[MACE-MPA-0 (machine-learned potential)] Ti2As3S (space group P4mm, tetragonal): compression modulus = 111 GPa